First-principles data

According to LAK on r2SCAN geometries, a Ga atom (bonded to 4 O; 1.97 Å from the defect) at an O vacancy (charge 0; the missing O was bonded to 2 In, 1 Ga and 1 Zn; nearest metals Ga at 2.0 Å, Zn at 2.5 Å, In at 2.6 Å, In at 2.9 Å and Zn at 3.3 Å) in low-density amorphous InGaZnO4 (4.75 g/cm³) (remark: such values missed their lab check; a learned potential made the glass) has a ⁷¹Ga quadrupolar coupling constant C_Q of 20.8 MHz.